Mn3Rh3IrSb (space group R3m) / r²SCAN+rVV10 / net spin moment 1.8 Bohr magnetons per atom
Lu3BO6 (space group Cmc21) / r²SCAN+rVV10 / net spin moment 0.0 Bohr magnetons per atom
CsKSe (space group P4/nmm) / PBE / net spin moment 0.0 Bohr magnetons per atom
RhSCl (space group P-3m1) / r²SCAN+D4 / net spin moment 0.0 Bohr magnetons per atom
MgZn3Te4 (space group P-4m2) / r²SCAN+rVV10 / net spin moment 0.0 Bohr magnetons per atom
SrTiAs2O6 (space group R-3) / r2SCAN / net spin moment 0.0 Bohr magnetons per atom
Tl5Te3 (space group I4/mcm) / r2SCAN / net spin moment 0.0 Bohr magnetons per atom
Fe5CoP3 (space group Ama2) / r2SCAN / net spin moment 0.9 Bohr magnetons per atom